Calculations on MgHgS2 (space group R3m, rhombohedral) with r2SCAN meta-GGA yield a hole mass (harmonic mean over directions) of 0.353 m_e.

Calculations on Sr2TlTaO6 (space group Fm-3m, cubic) with r2SCAN meta-GGA (remark: doubtful) yield a hole mass (harmonic mean over directions) of 0.599 m_e.

Calculations on B7N4P3 (space group I-4m2) with r2SCAN meta-GGA (remark: doubtful) yield a hole mass (harmonic mean over directions) of 0.340 m_e.

With DFT (PBEsol), we obtain for YWN3 (space group Pm, monoclinic) a hole mass (harmonic mean over directions) of 0.369 m_e, a shear modulus (Hill average) of 42.72 GPa, a Young's modulus (Hill average) of 116.2 GPa, a Poisson's ratio (Hill average) of 0.360 and a longitudinal speed of sound in a polycrystal of 5.282 km/s.

Calculations on InGaAl2Sb4 (space group Pmm2, orthorhombic) with DFT (PBEsol) yield a hole mass (harmonic mean over directions) of 0.091 m_e, a shear modulus (Hill average) of 27.21 GPa, a Young's modulus (Hill average) of 69.18 GPa, a Poisson's ratio (Hill average) of 0.271 and a Vickers hardness (empirical estimate) of 4.108 GPa.

Calculations on Sr2HfPtO6 (space group C2/m, monoclinic) with DFT (PBEsol) (remark: doubtful) yield a hole mass (harmonic mean over directions) of 3.595 m_e.

With DFT (PBEsol), we obtain for ScBiS3 (space group P21/m, monoclinic) a hole mass (harmonic mean over directions) of 0.613 m_e, a shear modulus (Hill average) of 17.46 GPa, a Young's modulus (Hill average) of 44.96 GPa, a Poisson's ratio (Hill average) of 0.288, a longitudinal speed of sound in a polycrystal of 3.539 km/s and a transverse speed of sound in a polycrystal of 1.932 km/s.

With HSE06 hybrid DFT, we obtain for CsBaSb (space group P4/nmm, tetragonal) (remark: doubtful) a hole mass (harmonic mean over directions) of 1.022 m_e.